Simulation summary

When lead at the gallium position in In2GaAlAs4 (I-42m, no. 121) (1 in 5) is calculated with DFT-HSE06 (remark: doubtful), the total spin magnetic moment of the cell is 1 μB. We ran DFT-PBEsol on a neutral Sn vacancy in SnGeSi4N8 (I-4) (56-atom cell) and found that its total spin magnetic moment of the cell is 4 μB. When neutral oxygen at an interstitial site in La3MnGaS7 (P63, no. 173) (24-atom cell) is calculated with DFT-PBEsol (remark: not the ground state), the total spin magnetic moment of the cell is 10 μB and the highest spin magnetic moment among all atomic sites is 4.166 μB. We ran DFT-r2SCAN on a neutral Se vacancy (next to 3 In) in a sheet of InSe2 (24-atom cell) and found that its total spin magnetic moment of the cell is 2 μB and its highest spin magnetic moment among all atomic sites is 0.326 μB. We ran DFT (LDA) on a neutral antimony-site vacancy (site 1 of 4) in ordered In0.25Ga0.75Sb (Pm, no. 6) (32-atom cell) (remark: doubtful) and found that its total spin magnetic moment of the cell is 0.484 μB and its highest spin magnetic moment among all atomic sites is 0.122 μB. When Pd substituting for Ge in Fe3Ge (Pm-3m) (1 in 8) is calculated with DFT-HSE06 (remark: doubtful), the total spin magnetic moment of the cell is 70.47 μB. When lead at the lithium position (site 2 of 2) in Li2CaHfF8 (I-4, no. 82) (1 in 4) is calculated with DFT (LDA), the total spin magnetic moment of the cell is 1.002 μB and the highest spin magnetic moment among all atomic sites is 0.308 μB. When carbon at the nitrogen position (6-fold site) in Ba2VN3 (Cmcm, no. 63) (1 in 18) is calculated with DFT-r2SCAN, the total spin magnetic moment of the cell is 1 μB and the highest spin magnetic moment among all atomic sites is 0.368 μB. We ran DD-RSH-CAM on iron at the tin position in SrSnO3 (Imma, no. 74) (1 in 6) and found that its total spin magnetic moment of the cell is 4 μB. We ran TM on a neutral ruthenium interstitial in SrRuCoO6 (P312, no. 149) (27-atom cell) (remark: doubtful: the moment doesn't fit the electron count, so bands are partly filled on this k-mesh) and found that its total spin magnetic moment of the cell is 2.866 μB and its highest spin magnetic moment among all atomic sites is 1.520 μB. When neutral copper at an interstitial site in CrF5 (C2/c, no. 15) (36-atom cell) is calculated with rVV10, the total spin magnetic moment of the cell is 9 μB and the highest spin magnetic moment among all atomic sites is 1.277 μB. When a neutral H vacancy (site 2 of 2) in Mg2CoH5 (P4/nmm) (32-atom cell) is calculated with r2SCAN+SOC, the total spin magnetic moment of the cell is 0.999 μB, the highest spin magnetic moment among all atomic sites is 0.508 μB and the largest orbital moment magnitude on any atom is 0.035 μB. We ran r2SCAN+rVV10 on a neutral chromium antisite on the yttrium site in Y2CrMnO6 (P21/c, no. 14) (40-atom cell) (remark: not the ground state) and found that its total spin magnetic moment of the cell is 31 μB and its highest spin magnetic moment among all atomic sites is 3.441 μB. When a neutral silicon-site vacancy in WMn2Si (P4/mmm, no. 123) (32-atom cell) is calculated with OFR2 (remark: doubtful: the moment doesn't fit the electron count, so bands are partly filled on this k-mesh), the total spin magnetic moment of the cell is 5.037 μB and the highest spin magnetic moment among all atomic sites is 0.689 μB. When Ru substituting for Co in CoPd2Al3 (P4/mmm) (1 in 4) is calculated with DFT-r2SCAN (remark: doubtful), the total spin magnetic moment of the cell is 1.215 μB. When cadmium at the aluminum position (site 2 of 2) in Al2B4N5As (R3, no. 146) (1 in 8) is calculated with optPBE-vdW, the total spin magnetic moment of the cell is 0.999 μB and the highest spin magnetic moment among all atomic sites is 0.150 μB.